Formula  Space group  System  Method  Remark  Calculated band gap [eV]  experiment
Mg2CdZnO4  P3m1  (11-20) plane strained biaxially by +2.4%  HSE06@PBE  -  2.02  -
Zr3MoSi4  Pm  -  r²SCAN  -  0.00  -
YScGaN3  P3m1  -1% [11-20] uniaxial strain  HSE06  -  1.81  -
CdZnGa4O8  F-43m  at 10 GPa  HSE06@PBE  -  3.94  -
NiAs-type MnSe  P6_3/mmc  -  r²SCAN  -  1.13  MnSe (NaCl type, Fm-3m): band gap = 2.5 eV
sinoite (Si2N2O)  -  (010) plane strained biaxially by +3%  PBE+D3(BJ)  -  5.40  -
Ru3Al  Immm  -  TPSS  -  0.00  -
2H-BaMnO3  P6_3/mmc  ferromagnetically ordered  r²SCAN  -  1.11  -
TiMo3S6Se2  -  two-dimensional crystal, ε_biax = +2% in plane  HSE06  doubtful: the step to a band edge, which was taken from another method's bands, may not hold here  0.45  -
2H-WSe2  -  (0001) plane strained biaxially by +0.8%  HSE06@PBE  -  1.25  WSe2 (P63/mmc): band gap = 1.2 eV (n-type)
Rb2PdAgF6  Fm-3m  -  r2SCAN+SOC  -  0.00  -
KMnH3  Pm-3m  spins ferromagnetic  GGA-PBEsol  -  0.00  -
ZnSiPAs  R3m  (0001) plane strained biaxially by -3%  GGA-PBEsol  -  0.00  -
o-HfO2  Pca2_1  -  HSE06@PBE  -  6.26  HfO2 (phase not stated): band gap = 5.55 eV
SrAl2Si2  P-3m1  under 3 GPa pressure  PW91  -  0.00  -
MgAl2HfO6  P4/mmm  -  r²SCAN  -  2.85  -
W2SSe2Te  P3m1  P3m1 ordering, 10% unlike pairs  HSE06  -  0.42  -
InGa2AlO6  Cm  -  HSE06@PBE  -  3.78  -
Ti2InN MAX phase  -  +3% strain along [0001], no Poisson relaxation  LDA  -  0.00  unstrained Ti2InN (Cr2AlC type, P63/mmc): band gap = 0 eV (a metal, no gap)
HfSiO4  C2  -  HSE06  -  6.30  HfSiO4 (amorphous): band gap = 6.0 eV
MnZnS2  Cm  biaxially strained by +1.5% in the (010) plane, cell otherwise fixed  PW91  -  1.38  -
BaPbHf2O6  P4/mmm  -  HSE06  -  4.76  -
Si2GeN4  P2_1/m  [100]–[010] shear strain: +3.6%  AM05  -  3.47  -
ThCN  C2/m  +2% biaxial strain in the (100) plane  GGA-PBEsol  -  1.88  -
WNi  P4/mmm  (001) plane strained biaxially by -1.6%  GGA-PBEsol  -  0.00  -
fluorite TiO2  Fm-3m  -  GGA-PBE  -  1.12  TiO2 (phase not stated): band gap = 3.0 eV (bulk)
B2 RuHf  -  -  r²SCAN  -  0.00  -
Cu2InAlO4  P2/m  -1.6% biaxial strain in the (001) plane  HSE06  -  2.41  -
Pb3SnTe4  Cmmm  -  GGA-PBEsol  -  0.26  -
La7Ni3  P6_3mc  (10-10) plane strained biaxially by -1%  optB86b-vdW  -  0.00  unstrained La7Ni3 (hexagonal, P63mc): band gap = 0 eV (a metal, no gap)
Mo4S7Se  Pm  biaxially strained by -4.5% in the (001) plane, cell otherwise fixed  HSE06@PBE  -  1.25  -
Pd4Ge2Si3  Amm2  -  r2SCAN+rVV10  -  0.00  -